BiSb3Te6 in R-3m by r2SCAN+D4 => compression modulus 28 GPa [experiment: Bi0.5Sb1.5Te3 (alloy, R-3m): bulk modulus = 43.7 GPa (initial sample before powdering, 4 mass% excess Te, ultrasonic)]
Al2Zr in Imma, no. 74 by DFT-r2SCAN => calculated band gap 0.00 eV [experiment: Al2Zr (P63/mmc): band gap = 0 eV (a metal, no gap)]